Simulation summary

formula; space group; theory; result; experiment
α-Ca; -; PBEsol; "C44 13.70 GPa; Poisson's ratio (Voigt–Reuss–Hill average) 0.305"; C44 16 GPa, Poisson's ratio 0.31 (348 K)
tetragonal Pt8Sc; No. 139; SevenNet-0 (machine-learned potential); "C44 51.33 GPa; Poisson's ratio (Voigt–Reuss–Hill average) 0.411; speed of sound (longitudinal, polycrystalline) 3.721 km/s; polycrystalline transverse sound velocity 1.443 km/s; θD from the mean sound velocity 193.8 K"; -